Calculated properties

Al2Zr4CN (No. 164), P substituting for C, 1 in every 4 substituted by LAK => density of states within about 0.4 eV of the Fermi energy 0.356 states/eV per atom
FePtNi6 (P4/mmm), Co substituting for Pt, 1 in 4 by DFT-PBEsol => density of states within about 0.4 eV of the Fermi energy 1.193 states/eV per atom, spin polarization near the Fermi level -53.00 %, total spin magnetic moment of the cell 28.77 μ_B, highest spin magnetic moment among all atomic sites 2.829 μ_B
Ni3In2S2 (R-3m) by DFT-r2SCAN => density of states within about 0.4 eV of the Fermi energy 0.442 states/eV per atom
Al10MoW (No. 149) by DFT-r2SCAN => density of states within about 0.4 eV of the Fermi energy 0.183 states/eV per atom